dimer-reconstructed Si(100)-(2×1) surface with each dimer atom capped by one F, etch step (*Si)2(*SiF)Si• + PF5(g) → (*Si)2(*SiF)SiF + PF4(g) (the dangling bond taking F from PF5), 1.18 nm² surface cell by HSE06-D3(BJ)//r2SCAN+rVV10 (remark: not checked against measurements; the path was followed in a higher electronic state) => pre-reaction adsorption energy, negative for a bound state -0.30 eV
α-quartz SiO2 in #154, substitutional iridium on the silicon site, charge 0, spin 3/2, about C1 symmetry, nucleus: O with 1 Si at 1.62 Å and 1 Ir at 1.86 Å, 1.86 Å from the atom with the most spin, mean of 2 alike by r2SCAN on HSE06 geometries (remark: in a test radical the isotropic part was over 25% off the all-electron value) => isotropic ¹⁷O HFCC -12.6 MHz, ¹⁷O dipolar hyperfine coupling T (A∥ = a_iso + 2T) -7.63 MHz